DFT results

Crystal	Case	Theory	Remark	Result
Ga₂O₃ in the amorphous state	Ga atom (bonded to 4 O; to 5 O without the defect; 2.39 Å from the defect) at an O vacancy holding one H (charge +1; as H on metal; the missing O was bonded to 3 Ga; nearest metals Ga at 1.7 Å, Ga at 1.8 Å, Ga at 2.4 Å, Ga at 3.0 Å and Ga at 3.1 Å)	r2SCAN	such values missed their lab check; a learned potential made the glass; includes a lasting rearrangement of the glass	quadrupole coupling C_Q of ⁷¹Ga -21.8 MHz; field-gradient asymmetry η 0.72
amorphous gallium zinc oxide with an atomic Ga:Zn ratio of 1:1	Ga atom (bonded to 4 O; 3.55 Å from the defect) at an O vacancy (charge +2; the missing O was bonded to 1 Ga and 3 Zn; nearest metals Ga at 2.5 Å, Zn at 2.6 Å, Zn at 2.7 Å, Zn at 2.8 Å and Ga at 3.6 Å)	r2SCAN	such values missed their lab check; a learned potential made the glass; includes a lasting rearrangement of the glass	quadrupole coupling C_Q of ⁷¹Ga 24.1 MHz; field-gradient asymmetry η 0.27
amorphous indium gallium oxide with an atomic In:Ga ratio of 3:1	Ga atom (bonded to 4 O; 3.65 Å from the defect) at interstitial H (charge -1; as H on metal; nearest metals In at 1.8 Å, In at 2.0 Å, Ga at 2.4 Å, In at 2.9 Å and In at 3.5 Å)	LAK on r2SCAN geometries	such values missed their lab check; a learned potential made the glass; usually not the lowest form at this charge; includes a lasting rearrangement of the glass	quadrupole coupling C_Q of ⁷¹Ga 21.8 MHz
a-InGaZnO (In:Ga:Zn = 1:2:1)	Ga atom (bonded to 4 O; 3.69 Å from the defect) at an O vacancy holding one H (charge +1; as H on metal; the missing O was bonded to 1 In, 1 Ga and 1 Zn; nearest metals Ga at 1.7 Å, Zn at 1.9 Å, In at 2.9 Å, Zn at 3.5 Å and Ga at 3.5 Å)	HSE06 on r2SCAN geometries	such values missed their lab check; a learned potential made the glass; includes a lasting rearrangement of the glass	quadrupole coupling C_Q of ⁷¹Ga 22.9 MHz
low-density amorphous InGaZnO₄ (5.24 g/cm³)	Ga atom (bonded to 4 O at 1.82 to 1.88 Å), pristine structure from quench run 4	r2SCAN with semicore states	such values missed their lab check; a learned potential made the glass	quadrupole coupling C_Q of ⁷¹Ga 16.0 MHz
a-InGaZnO (In:Ga:Zn = 2:2:1)	Ga atom (bonded to 4 O at 1.80 to 1.89 Å) (the higher in coupling of 2 such), pristine structure from quench run 2	r2SCAN	such values missed their lab check; a learned potential made the glass	quadrupole coupling C_Q of ⁷¹Ga -19.5 MHz; field-gradient asymmetry η 0.70
amorphous In-Ga-Zn oxide (In:Ga:Zn = 5:1:3)	Ga atom (with a share of the trapped electrons; neighbours O at 1.84, 1.91 and 1.92 Å; nearest metal In at 2.84 Å; 1.83 Å from the defect) at an O vacancy (charge 0; the missing O was bonded to 2 In, 1 Ga and 1 Zn; nearest metals Ga at 1.8 Å, In at 2.1 Å, In at 2.1 Å, Zn at 2.5 Å and Ga at 3.5 Å)	HSE06 on r2SCAN geometries	such values missed their lab check; a learned potential made the glass	quadrupole coupling C_Q of ⁷¹Ga -18.8 MHz; field-gradient asymmetry η 0.58
a-InGaZnO (In:Ga:Zn = 1:3:2)	Ga atom (bonded to 4 O; 3.00 Å from the defect) at interstitial H (charge +1; as a hydroxyl; nearest metals Ga at 2.4 Å, In at 2.7 Å, In at 2.7 Å, Ga at 3.0 Å and Zn at 3.3 Å)	r2SCAN	such values missed their lab check; a learned potential made the glass	quadrupole coupling C_Q of ⁷¹Ga -7.2 MHz; field-gradient asymmetry η 0.87
a-InGaZnO (In:Ga:Zn = 2:1:1)	Ga atom (bonded to 4 O; 2.82 Å from the defect) at interstitial H (charge +1; as a hydroxyl; nearest metals Zn at 2.3 Å, Zn at 2.3 Å, In at 2.6 Å, Ga at 2.8 Å and In at 3.0 Å)	r2SCAN	such values missed their lab check; a learned potential made the glass	quadrupole coupling C_Q of ⁷¹Ga -7.1 MHz; field-gradient asymmetry η 0.82
amorphous In-Ga oxide (In:Ga = 1:1)	Ga atom (bonded to 4 O; 3.34 Å from the defect) at interstitial H (charge +1; as a hydroxyl; nearest metals In at 2.6 Å, In at 2.7 Å, Ga at 2.8 Å, In at 2.8 Å and Ga at 2.9 Å)	r2SCAN	such values missed their lab check; a learned potential made the glass	quadrupole coupling C_Q of ⁷¹Ga -10.1 MHz; field-gradient asymmetry η 0.35
a-InGaZnO (In:Ga:Zn = 1:3:6)	Ga atom (bonded to 4 O; 3.20 Å from the defect) at interstitial H (charge -1; as a hydroxyl; nearest metals Ga at 2.4 Å, Zn at 2.5 Å, Zn at 2.6 Å, Zn at 2.7 Å and Ga at 2.9 Å)	HSE06 on r2SCAN geometries	such values missed their lab check; a learned potential made the glass; metals trap two of the electrons, and in HSE06 such forms are almost never as stable as charge +1; includes a lasting rearrangement of the glass	quadrupole coupling C_Q of ⁷¹Ga -15.6 MHz
a-InGaZnO (In:Ga:Zn = 2:1:3)	Ga atom (bonded to 4 O; 3.54 Å from the defect) at an O vacancy holding one H (charge +1; as H on metal; the missing O was bonded to 2 In, 1 Ga and 1 Zn; nearest metals In at 2.1 Å, In at 2.3 Å, Ga at 2.3 Å, Zn at 3.0 Å and Zn at 3.4 Å)	r2SCAN	such values missed their lab check; a learned potential made the glass; the sign means little, as η is near 1	quadrupole coupling C_Q of ⁷¹Ga 13.6 MHz; field-gradient asymmetry η 0.93
amorphous In-Ga oxide (In:Ga = 1:2)	Ga atom (bonded to 4 O; 3.66 Å from the defect) at an O vacancy (charge 0; the missing O was bonded to 4 In; nearest metals In at 1.9 Å, In at 2.1 Å, In at 2.2 Å, Ga at 3.3 Å and In at 3.6 Å)	HSE06 on r2SCAN geometries	such values missed their lab check; a learned potential made the glass	quadrupole coupling C_Q of ⁷¹Ga 20.5 MHz
a-InGaZnO (In:Ga:Zn = 2:1:2)	Ga atom (neighbours O at 1.85, 1.91, 1.94 and 1.96 Å; H at 1.69 Å; nearest metal Ga at 2.85 Å; 1.69 Å from the defect) at interstitial H (charge -1; as H on metal; nearest metals Ga at 1.7 Å, In at 1.9 Å, In at 3.0 Å, Ga at 3.0 Å and In at 3.2 Å)	HSE06 on r2SCAN geometries	such values missed their lab check; a learned potential made the glass; usually not the lowest form at this charge	quadrupole coupling C_Q of ⁷¹Ga 10.3 MHz; field-gradient asymmetry η 0.10
a-InGaZnO (In:Ga:Zn = 3:2:1)	Ga atom (bonded to 4 O; 2.87 Å from the defect) at interstitial H (charge -1; as H on metal; nearest metals Zn at 1.8 Å, In at 1.9 Å, Ga at 2.9 Å, Zn at 3.1 Å and In at 3.1 Å)	LAK on r2SCAN geometries	such values missed their lab check; a learned potential made the glass; usually not the lowest form at this charge	quadrupole coupling C_Q of ⁷¹Ga 28.6 MHz
amorphous gallium zinc oxide with an atomic Ga:Zn ratio of 1:2	Ga atom (bonded to 4 O at 1.81 to 1.92 Å) (the higher in coupling of 2 such), pristine structure from quench run 1	HSE06 on r2SCAN geometries	such values missed their lab check; a learned potential made the glass	quadrupole coupling C_Q of ⁷¹Ga -19.5 MHz